DFT results

Q: What does r2SCAN+rVV10 give for the (001) surface of Ge3SeS2 (space group P21/m) (ending in S over Ge, from the bulk band edges)?
A: The E_vac − E_CBM is 4.5 eV.

Q: What does HSE06 give for the (110) surface of AgInTeSe (space group Cc) (ending in Se over In, Se and In, from the bulk band edges)?
A: The E_vac − E_CBM is 4.9 eV.